Ag$_{4}$FeSc$_{5}$ [P4/mmm]
functional: MS1
ΔE$_{f}$: -0.3 eV/atom

GaLa$_{3}$ [P4/mmm]
functional: PBEsol
ΔE$_{f}$: -0.3 eV/atom

SbTeSe4 [C2]
functional: rev-vdW-DF2
ΔE$_{f}$: -0.1 eV/atom

double perovskite CaIrO$_{6}$Sr$_{2}$
functional: LDA
remark: not the ground state; doubtful: it includes the strain energy of another functional's geometry
ΔE$_{f}$: -2.6 eV/atom

Sn3S5Te [P31m]
functional: r2SCAN+D3(BJ)
ΔE$_{f}$: -0.5 eV/atom

AlMo$_{4}$Ti [C2/m]
functional: PBEsol
ΔE$_{f}$: -0.1 eV/atom

AuGeZn$_{2}$ [P4/mmm]
functional: PBEsol
ΔE$_{f}$: 0.0 eV/atom

Cd$_{2}$PbS$_{3}$ [C2/c]
functional: HSE06
remark: doubtful: it includes the strain energy of another functional's geometry
ΔE$_{f}$: -0.6 eV/atom

CrRbTe$_{2}$ [C2/c]
functional: r²SCAN
ΔE$_{f}$: -0.6 eV/atom

Au$_{4}$TiZn$_{3}$ [I4/mmm]
functional: PBEsol
ΔE$_{f}$: -0.3 eV/atom

Li$_{2}$NaO$_{6}$Rh$_{3}$ [R$\bar{3}$]
functional: PBEsol
ΔE$_{f}$: -1.2 eV/atom

LiNb3O8 [P21/c]
functional: HSE06
remark: doubtful: it includes the strain energy of another functional's geometry
ΔE$_{f}$: -2.8 eV/atom

AlCoMnRh [P$\bar{4}$3m]
functional: MACE-MPA-0 (machine-learned potential)
ΔE$_{f}$: -0.5 eV/atom

In7P2As2Sb3 [R3m]
functional: r²SCAN
ΔE$_{f}$: -0.3 eV/atom

Ag$_{3}$Ga$_{2}$InSe$_{6}$ [C2/m]
functional: PBEsol
ΔE$_{f}$: -0.3 eV/atom

CuK$_{5}$O$_{2}$Te [P4/mmm]
functional: r2SCAN+rVV10
remark: doubtful: it includes the strain energy of another functional's geometry
ΔE$_{f}$: -1.3 eV/atom

C$_{3}$Ge$_{4}$Si$_{6}$Zr [Cm]
functional: PBEsol
ΔE$_{f}$: 0.0 eV/atom

SSbScTe$_{2}$ [Imm2]
functional: AM05
remark: doubtful: it includes the strain energy of another functional's geometry
ΔE$_{f}$: -0.7 eV/atom

TlNa2AgO2 [I4/mmm]
functional: PBEsol
ΔE$_{f}$: -0.8 eV/atom

HfVAl2N2 [Amm2]
functional: RPA@r2SCAN
remark: doubtful: it includes the strain energy of another functional's geometry
ΔE$_{f}$: -0.5 eV/atom

LuS$_{6}$ScY$_{2}$ [C2/m]
functional: WC
remark: doubtful: it includes the strain energy of another functional's geometry
ΔE$_{f}$: -2.1 eV/atom

monoclinic Cr5Te8 [C2/m]
functional: AM05
ΔE$_{f}$: -0.1 eV/atom

Al$_{4}$Pt$_{2}$Ru [R3m]
functional: optB88-vdW
remark: doubtful: it includes the strain energy of another functional's geometry
ΔE$_{f}$: -0.4 eV/atom

Ru4Si3Ge3 [C222]
functional: PBEsol
ΔE$_{f}$: -0.5 eV/atom

Al$_{2}$Au$_{2}$Sr [P4/nmm]
functional: MS1
ΔE$_{f}$: -0.8 eV/atom

CaIrFeP2 [I-4m2]
functional: MACE-MPA-0 (machine-learned potential)
ΔE$_{f}$: -0.8 eV/atom

Cu2ScInO4 [R-3m]
functional: r2SCAN+D3(BJ)-ATM
ΔE$_{f}$: -2.0 eV/atom

GeLi$_{2}$Se$_{4}$Sn [I$\bar{4}$2m]
functional: PET-OMat-S (machine-learned potential)
ΔE$_{f}$: -0.7 eV/atom

As$_{5}$P$_{3}$ [P1], P1 order with 58% unlike pairs
functional: vdW-DF-cx
remark: doubtful: it includes the strain energy of another functional's geometry
ΔE$_{f}$: 0.1 eV/atom

CoCuNiZr [Pmmm]
functional: PBEsol
ΔE$_{f}$: -0.3 eV/atom

CuMg$_{3}$Si$_{2}$Y$_{3}$ [P$\bar{6}$2m]
functional: PBEsol
ΔE$_{f}$: -0.6 eV/atom

HfS$_{4}$V [I$\bar{4}$]
functional: BEEF-vdW
remark: doubtful: it includes the strain energy of another functional's geometry
ΔE$_{f}$: -1.0 eV/atom